HSE06 on r²SCAN+rVV10 geometries gives NaCl-type Zn$_{0.67}$Mg$_{0.33}$O with sodium substituting for 8.33% of the cations and charge-balancing vacancies at 4.17% of the oxygen positions (zero external stress, random alloy modelled by one Zn$_{28}$Mg$_{16}$Na$_{4}$O$_{46}$ SQS) (remark: not checked against measurements) a valence band offset relative to the wurtzite phase (anion-aligned) of 0.39 eV and a conduction-band offset relative to the wurtzite phase, aligned at the anions of 0.04 eV.
r²SCAN+rVV10 gives an interstitial As atom in rhombohedral diantimony tritelluride (R$\bar{3}$m, No. 166) a QTAIM charge of the As atom with the defect in the +3 charge state of 0.20 e.
rev-vdW-DF2 gives niobium cluster (n = 5) on a bare GaAs(110) substrate (lowest-energy structure found, unreacted with the surface) (remark: the same calculation in r2SCAN+rVV10 missed its lab check; an atom lies within the surface; a much lower form counts as reacted only by a slightly stretched bond; a larger cell may hold a lower, longer shape; rests on an intact structure that is metastable against reacting with the surface) a single-atom removal energy, referenced to an isolated adatom on the surface of 2.02 eV.
DFT-r2SCAN predicts that C-substituted InN (P63mc, In-site dopant fraction 6.25%, dopant concentration 2.0×10²¹ cm⁻³) (neutral dopant superlattice, lattice fixed at the undoped r2SCAN value, C$_{s}$ site, without SOC) (remark: not checked against measurements; the host is distorted throughout the cell) has a valence band edge shift due to doping (lowest split component) of -0.117 eV, a spectral weight in the lowest-energy level arising from valence band edge splitting of 11 %, an E$_{v}$(doped) − E$_{v}$(undoped) for the second-lowest sublevel of the split edge of 0.027 eV and a weight of the second-lowest split VBM level in the spectral function of 41 %.
r²SCAN on HSE06 geometries predicts that the complex formed by a substitutional Cu impurity at the Zn site and a substitutional Mg impurity at the Zn site in wurtzite zinc monoxide (charge 0, spin 1/2, about C1 symmetry, nucleus: Zn with 4 O at 1.96 to 1.99 Å, 3.17 Å from the atom with the most spin) (remark: the isotropic part lacks core polarization) has an isotropic hyperfine coupling constant of ⁶⁷Zn of -3.33 MHz and an axial hyperfine parameter b(⁶⁷Zn) (where A∥ = a + 2b) of -0.34 MHz.
DFT-r2SCAN gives an In atom (bonded to 5 O at 2.07 to 2.23 Å) in amorphous oxide of In and Ga in the atomic ratio 2:1 (non-defective cell, melt-quench realization 8) (remark: such values missed their lab check, which had only other elements; a learned potential made the glass; the sign means little, as η is near 1) an indium-115 quadrupolar coupling C_Q of 146 MHz and a quadrupole asymmetry parameter η of 0.96.
r²SCAN+rVV10 predicts that antipolar orthorhombic (Pbca) ZrO$_{2}$ co-doped with 6.25 cat.% Sr and 12.5 cat.% Nb (zero external stress, random alloy modelled by one Zr$_{26}$Nb$_{4}$Sr$_{2}$O$_{64}$ SQS) has a cell volume divided by the number of cation sites of 33.90 Å³.
r²SCAN+rVV10//rev-vdW-DF2 predicts that Si$_{3}$H$_{8}$* dissociating into SiH$_{3}$SiH$_{2}$SiH$_{2}$* and H* on Ru/Si-terminated RuSi (CsCl type) (110) precovered with 3.1 PF$_{3}$ per square nanometre (cell cross-section 0.97 nm^2) (remark: the same calculation in rev-vdW-DF2 missed its lab check on clean surfaces' barriers; an adsorbate has partly split; the top lies below the separated reactants or products) has a reverse reaction barrier with respect to separately adsorbed products of 0.34 eV.